Computed values

PW91 gives ZrWGe2Si2 (Amm2, no. 38) a density of states within about 0.2 eV of the Fermi energy of 0.366 states/eV per atom.
PBEsol predicts that a thin film exposing the (110) face of CeHfN2 (about 7 Å thick ({100} on the underlying cubic axes)) (remark: doubtful) has a density of states within about 0.2 eV of the Fermi energy of 0.669 states/eV per atom.
r2SCAN predicts that a (1 0 0)-oriented YTiSi surface (P4/nmm, no. 129) (8.1 Å film) has a density of states within about 0.2 eV of the Fermi energy of 0.623 states/eV per atom, a spin polarization near E_F of -13.71 % and a largest atomic spin magnetic moment of 0.917 Bohr magnetons.
PBE+D3(BJ) gives Mg3Bi (Pm-3m) a density of states within about 0.2 eV of the Fermi energy of 0.363 states/eV per atom and an avg. Fermi velocity v_F of 11.31 10⁵ m/s.
LDA gives ordered Zr0.5Ti0.5N (R-3m, no. 166) a density of states within about 0.2 eV of the Fermi energy of 0.376 states/eV per atom.
PBE gives a (1 1 0)-oriented Nb3NiZn surface (I4mm, no. 107) (7.0 Å film) a density of states within about 0.2 eV of the Fermi energy of 1.034 states/eV per atom.
PBEsol predicts that a (11-20)-oriented TaSiC2 surface (R3m, no. 160) (9.6 Å film) has a density of states within about 0.2 eV of the Fermi energy of 0.249 states/eV per atom.
rev-vdW-DF2 gives ordered HfS0.5SeTe0.5 (Cm, no. 8) (remark: doubtful) a density of states within about 0.2 eV of the Fermi energy of 0.095 states/eV per atom.
PBEsol predicts that a (1 1 0)-oriented MnFePtCo surface (P4mm, no. 99) (6.0 Å film) has a density of states within about 0.2 eV of the Fermi energy of 0.806 states/eV per atom, a spin polarization near E_F of -34.51 % and a largest atomic spin magnetic moment of 3.692 Bohr magnetons.
PW91 predicts that the (010) surface of CoFe (Cmmm) (8.0 Å film) has a density of states within about 0.2 eV of the Fermi energy of 1.058 states/eV per atom, a spin polarization near E_F of -71.19 % and a largest atomic spin magnetic moment of 2.725 Bohr magnetons.
PBE predicts that the (110) surface of rock-salt ScN (Fm-3m) (8.0 Å film) has a density of states within about 0.2 eV of the Fermi energy of 0.109 states/eV per atom.
LDA predicts that Ti2Sn (P63/mmc) (remark: doubtful) has a density of states within about 0.2 eV of the Fermi energy of 0.558 states/eV per atom.
PBE predicts that a (1 1 0)-oriented CsCl-type MgRh surface (13.1 Å film) has a density of states within about 0.2 eV of the Fermi energy of 0.776 states/eV per atom.
r2SCAN predicts that a 2D sheet of ordered PtSe1.5Te0.5 (P3m1, no. 156) (2 layers) has a density of states within about 0.2 eV of the Fermi energy of 0.217 states/eV per atom.
PBE predicts that Ti2SiGe3 (C2) has a density of states within about 0.2 eV of the Fermi energy of 0.360 states/eV per atom.
PBEsol gives the (010) surface of HfTiN (Cmmm) (7.5 Å film) a density of states within about 0.2 eV of the Fermi energy of 0.931 states/eV per atom.
r2SCAN predicts that Zr2Fe (I4/mcm, no. 140) has a density of states within about 0.2 eV of the Fermi energy of 0.838 states/eV per atom.
PBE gives a (1 1 0)-oriented half-Heusler NiMnSb surface (4.2 Å film) a density of states within about 0.2 eV of the Fermi energy of 0.663 states/eV per atom, a spin polarization near E_F of 63.79 % and a largest atomic spin magnetic moment of 3.799 Bohr magnetons.
PBEsol predicts that cadmium (Cd) (I4/mmm, no. 139) has a density of states within about 0.2 eV of the Fermi energy of 0.297 states/eV per atom and an avg. Fermi velocity v_F of 14.64 10⁵ m/s.
PBEsol predicts that a (0001) film of Mg3Sn (about 10 Å thick) has a density of states within about 0.2 eV of the Fermi energy of 0.361 states/eV per atom.
PBEsol predicts that a (1 0 1)-oriented C16 Zr2Rh surface (8.4 Å film) has a density of states within about 0.2 eV of the Fermi energy of 1.239 states/eV per atom.
PBE+D3 predicts that a (0 0 1)-oriented SnBi surface (Cmce, no. 64) (13.0 Å film) (remark: doubtful) has a density of states within about 0.2 eV of the Fermi energy of 0.505 states/eV per atom.
PBEsol predicts that TaWSi4 (Cmmm, no. 65) has a density of states within about 0.2 eV of the Fermi energy of 0.234 states/eV per atom.
PBE predicts that HfRuTiN3 (Imm2, no. 44) has a density of states within about 0.2 eV of the Fermi energy of 0.378 states/eV per atom.
r2SCAN predicts that MnP-type NiSi (Pnma) has a density of states within about 0.2 eV of the Fermi energy of 0.258 states/eV per atom.
optB86b-vdW gives a sheet of MoReS2Te2 (Cm) (2 layers) a density of states within about 0.2 eV of the Fermi energy of 0.431 states/eV per atom.
PBEsol predicts that a (11-20)-oriented TiMoC2 surface (R-3m, no. 166) (6.1 Å film) has a density of states within about 0.2 eV of the Fermi energy of 0.518 states/eV per atom.
PBEsol gives a (1 0 0)-oriented TaNbN surface (P4/nmm, no. 129) (7.9 Å film) a density of states within about 0.2 eV of the Fermi energy of 0.727 states/eV per atom.
r2SCAN gives the (0 0 1) surface of niobium disulfide (NbS2) (I4_1/amd, no. 141) (11.9 Å film) (remark: doubtful) a density of states within about 0.2 eV of the Fermi energy of 0.341 states/eV per atom.
LDA predicts that the (100) surface of monoclinic CoGe (C2/m) (5.7 Å film) has a density of states within about 0.2 eV of the Fermi energy of 0.841 states/eV per atom.
PBEsol predicts that the (0001) surface of Lu (P63/mmc) (10.9 Å film) has a density of states within about 0.2 eV of the Fermi energy of 2.285 states/eV per atom.
PBE gives L12 Fe3Pd (Pm-3m) a density of states within about 0.2 eV of the Fermi energy of 1.129 states/eV per atom, an avg. Fermi velocity v_F of 2.802 10⁵ m/s, a spin polarization near E_F of -74.96 % and a largest atomic spin magnetic moment of 2.806 Bohr magnetons.